Q: What does transition-state theory on r2SCAN+rVV10 give for the reaction [C4H7O]* + MoO2Cl2 → Cl* + [C4H7O]MoO2Cl* at a full inhibitor layer of butanal (bound by butanal → C4H7O* + ½ H2; 5.6 per nm²) on bare TiN(100) slab (in-plane cell area 1.78 nm², pressure of the gas 10 Pa) (remark: not checked against measurements; from a constrained structure, not a true saddle; the top may be a constrained point on the way into the layer; with estimated vibrations)?
A: The Arrhenius activation energy of the reaction from the adsorbed state (400 °C) is 1.06 eV, the log10 of the prefactor of the reaction from the adsorbed state in s⁻¹ (400 °C) is 12.0, the log10 of the rate constant of the reaction from the adsorbed state in s⁻¹ (400 °C) is 4.0, the log10 of the reverse rate constant in s⁻¹ (400 °C) is -2.1 and the log10 of the forward rate per site in s⁻¹, ignoring the reverse reaction (400 °C) is -4.9.

Q: What does transition-state theory on optB88-vdW//r2SCAN+rVV10 give for the reaction O-H* + MoO2Cl2 → O-MoO2Cl* + HCl at a full inhibitor layer of (dimethylamino)trimethylsilane (bound by SiMe3(NMe2) + H* → SiC3H9* + C2H7N; 2.8 per nm²) on amorphous SiO2 with 4.1 OH per nm² (1.45 nm² cell, gas at 10 Pa) (remark: not checked against measurements; one patch of a glass that a learned potential made; the slab has a lower form; with estimated vibrations)?
A: The Arrhenius activation energy of the reaction from the adsorbed state (400 °C) is 1.15 eV, the log10 of the rate constant of the reaction from the adsorbed state in s⁻¹ (400 °C) is 2.8, the log10 of the reverse rate constant in s⁻¹ (400 °C) is 7.9 and the log10 of the reaction probability per collision (400 °C) is -10.5.

Q: What does transition-state theory on optB88-vdW//r2SCAN+rVV10 give for the reaction Ru(EtCp)2 → C14H17Ru* + H* (by C-H scission; Ru(EtCp)2 = bis(ethylcyclopentadienyl)ruthenium) at a full inhibitor layer of butanal (bound by butanal → C4H7O* + ½ H2; 4.0 per nm²), less one molecule per cell, on bare W(110) surface (in-plane cell area 1.48 nm², pressure of the gas 10 Pa) (remark: not checked against measurements; with estimated vibrations)?
A: The Arrhenius activation energy of the reaction from the adsorbed state (250 °C) is 0.54 eV, the log10 of the rate constant of the reaction from the adsorbed state in s⁻¹ (250 °C) is 7.4, the log10 of the reverse rate constant in s⁻¹ (250 °C) is 5.8 and the log10 of the reaction probability per collision (250 °C) is -1.3.

Q: What does transition-state theory on ωB97M-V//r2SCAN+rVV10 give for the reaction Ru(tmm)(CO)3 → Ru(tmm)(CO)2* + CO (Ru(tmm)(CO)3 = tricarbonyl(trimethylenemethane)ruthenium) on a-Si3N4 with 4.3 NH2/nm² and 4.3 NH/nm² (in-plane cell area 1.16 nm², pressure of the gas 10 Pa) (remark: r2SCAN+rVV10 missed its lab check on sticking probabilities; its edge-sharing tetrahedra may be unusually reactive; one patch of a glass that a learned potential made; the slab has a lower form)?
A: The Arrhenius activation energy of the reaction from the adsorbed state (250 °C) is 1.55 eV, the log10 of the rate constant of the reaction from the adsorbed state in s⁻¹ (250 °C) is -2.0, the log10 of the reverse rate constant in s⁻¹ (250 °C) is 2.7 and the log10 of the reaction probability per collision (250 °C) is -13.2.